First-principles data

| Formula | Case | Theory | Remark | Result |
|---|---|---|---|---|
| gas-phase reaction Al(C2H5)2Cl → Al(C2H5)2 + Cl | - | ωB97M-V//PBE0-D3(BJ) | not checked against measurements | reaction enthalpy at 298 K 522.1 kJ/mol |
| gas-phase formation of SiCl4 and H2 from SiHCl3 and HCl by protonolysis | - | PBE0-D3(BJ)//ωB97X-D3(BJ) | - | reaction enthalpy at 298 K -73.8 kJ/mol |
| the gas-phase reaction Mg(NEt2)2 + H2O → Mg(NEt2)(OH) + HNEt2 | - | ωB97M-V//PBE0-D3(BJ) | not checked against measurements | reaction enthalpy at 298 K -55.2 kJ/mol; Gibbs energy of reaction at 298 K and 1 bar -69 kJ/mol; Gibbs energy of reaction at 500 K and 1 bar -80 kJ/mol; Gibbs energy of reaction at 700 K and 1 bar -92 kJ/mol |
| gas-phase reaction HfEt(OMe)3 → HfH(OMe)3 + C2H4 | - | CCSD(T)//PBE0-D3(BJ) | not checked against measurements | reaction enthalpy at 298 K 112.9 kJ/mol |
| gas-phase reaction Sc(Me-amd)3 → ScH(Me-amd)2 + CH3NC(CH3)NCH2 | Me-amd: N,N'-dimethylacetamidinate | PBE0-D3(BJ) | not checked against measurements | reaction enthalpy at 298 K 326.0 kJ/mol; reaction entropy at 298 K and 1 bar 184 J/(mol K) |
| the gas-phase reaction AlHF2 → AlF + HF | - | optB88-vdW//PBE0-D3(BJ) | the same calculation in ωB97M-V missed its lab check | reaction enthalpy at 298 K 229.7 kJ/mol |
| gas-phase reaction P(NMe2)3 + HF → PF(NMe2)2 + HNMe2 | - | PBE0-D3(BJ) | not checked against measurements | reaction enthalpy at 298 K -45.2 kJ/mol; reaction entropy at 298 K and 1 bar 42 J/(mol K) |
| the gas-phase insertion WF6 + SiCl2 → W(SiCl2F)F5 | - | ωB97M-V//ωB97X-D3(BJ) | this method missed its lab check on transition metals' reaction enthalpies | reaction enthalpy at 298 K -106.8 kJ/mol; Gibbs energy of reaction at 100 °C and 1 bar -49.0 kJ/mol; Gibbs energy of reaction at 200 °C and 1 bar -32.4 kJ/mol; Gibbs energy of reaction at 300 °C and 1 bar -15.8 kJ/mol; Gibbs energy of reaction at 400 °C and 1 bar 0.8 kJ/mol |
| gas-phase formation of MoO(OOH)Cl3 and HCl from MoOCl4 and H2O2 by protonolysis | - | r2SCAN-D4//ωB97X-D3(BJ) | the same calculation in ωB97M-V missed its lab check on transition metals' reaction enthalpies | reaction enthalpy at 298 K -23.2 kJ/mol |
| gas-phase reaction RhCl(CO)2 → RhCl(CO) + CO | - | optB88-vdW//PBE0-D3(BJ) | not checked against measurements; spin-orbit coupling is treated only roughly | reaction enthalpy at 298 K 246.7 kJ/mol |
| gas-phase formation of Ni(CH2CHCH2)(NH2NH) and CH3CHCH2 from Ni(CH2CHCH2)2 and N2H4 by protonolysis | - | PBE0-D3(BJ)//ωB97X-D3(BJ) | the same calculation in ωB97M-V missed its lab check on transition metals' reaction enthalpies | reaction enthalpy at 298 K 14.9 kJ/mol |
| gas-phase abstraction reaction of O atoms with SiH2Cl2 to give SiHCl2 and OH | - | PBE0-D3(BJ)//ωB97X-D3(BJ) | - | reaction enthalpy at 298 K -59.2 kJ/mol |
| gas-phase reaction Al(C2H5)I2 → AlHI2 + C2H4 | - | r2SCAN-D4//PBE0-D3(BJ) | the same calculation in ωB97M-V missed its lab check | reaction enthalpy at 298 K 137.8 kJ/mol |
| gas-phase reaction Cu(P(CH3)3)Cp → Cu(P(CH3)3) + Cp | - | ωB97M(2)//PBE0-D3(BJ) | not checked against measurements | reaction enthalpy at 298 K 396.0 kJ/mol |
| metathesis reaction MoCl5 + AlH(CH3)2 → MoHCl4 + Al(CH3)2Cl in the gas phase | - | ωB97M-V//ωB97X-D3(BJ) | not checked against measurements | reaction enthalpy at 298 K -126.6 kJ/mol; Gibbs energy of reaction at 100 °C and 1 bar -131.5 kJ/mol; Gibbs energy of reaction at 200 °C and 1 bar -132.5 kJ/mol; Gibbs energy of reaction at 300 °C and 1 bar -133.3 kJ/mol; Gibbs energy of reaction at 400 °C and 1 bar -134.0 kJ/mol |
| the gas-phase reaction AlH2(dmap) → AlH2 + dmap | dmap: 1-dimethylamino-2-propoxide | r2SCAN-D4//PBE0-D3(BJ) | not checked against measurements | reaction enthalpy at 298 K 531.7 kJ/mol |
| gas-phase reaction Si(CH3)3(N(CH3)2) + Si(NH2)4 → Si(CH3)3(NHSi(NH2)3) + HN(CH3)2 | second reactant: a molecular model of an amino group; surface modeled: silicon nitride | CCSD(T)//ωB97X-D3(BJ) | not checked against measurements | reaction enthalpy at 298 K -13.6 kJ/mol |
| the gas-phase ligand exchange Ga(CH3)3 + SiCl4 → Ga(CH3)2Cl + SiCl3CH3 | - | CCSD(T)//ωB97X-D3(BJ) | not checked against measurements | reaction enthalpy at 298 K -78.8 kJ/mol |
| the gas-phase reaction InMe2(OMe) → InHMe2 + HCHO | - | PBE0-D3(BJ) | not checked against measurements | reaction enthalpy at 298 K 134.8 kJ/mol; reaction entropy at 298 K and 1 bar 148 J/(mol K) |
| gas-phase reaction MoOF4 + Si(OH)(OSiH3)3 → MoO(OH)F3 + SiF(OSiH3)3 | second reactant: a molecular model of a lone silanol; surface modeled: silica | PW6B95-D3(BJ)//ωB97X-D3(BJ) | not checked against measurements | reaction enthalpy at 298 K -21.7 kJ/mol |
| the gas-phase protolysis SiH2I2 + HCl → SiHClI2 + H2 | - | r2SCAN-D4//ωB97X-D3(BJ) | - | reaction enthalpy at 298 K -81.5 kJ/mol |
| the gas-phase silylation TaBr5 + SiH4 → Ta(SiH3)Br4 + HBr | - | PBE0-D3(BJ)//ωB97X-D3(BJ) | not checked against measurements | reaction enthalpy at 298 K 106.8 kJ/mol |
| gas-phase ligand exchange Pt(MeCp)(CH3)3 + SiH2I2 → Pt(MeCp)(CH3)2I + SiH2ICH3 | - | r2SCAN-D4//ωB97X-D3(BJ) | not checked against measurements | reaction enthalpy at 298 K -45.1 kJ/mol |
| gas-phase reaction TiCp(OiPr)3 → TiCpH(OiPr)2 + Me2CO | - | ωB97M(2)//PBE0-D3(BJ) | not checked against measurements | reaction enthalpy at 298 K 179.2 kJ/mol |